Formula & Case & Theory & Remark & S binding energy at fixed charge state q = 0 (free-atom reference, positive = bound) [eV] & S binding energy at fixed charge state q = -1 (free-atom reference, positive = bound) [eV] & S binding energy relative to the gas-phase atom (positive when bound, E$_F$ midway between the VBM and CBM of 4H-SiC) [eV] & Energy released on binding a free S atom with the Fermi level at the bottom of the 4H-SiC conduction band [eV] \\
\hline
Si dangling bond (backed by three C) with added S near the interface of nitrided SiO2 on the polar faces of 4H-SiC & 4H-SiC (0001) Si-face/SiO$_2$ after nitridation, interface 1, 0.7 Å into the 4H-SiC & hybrid DFT (HSE06) & one site in one model; the site was built around H, so may be tight; a lower structure may be missing; its depth differs with its charge; not checked against measurements & 3.18 & 4.38 & 3.18 & 4.38 \\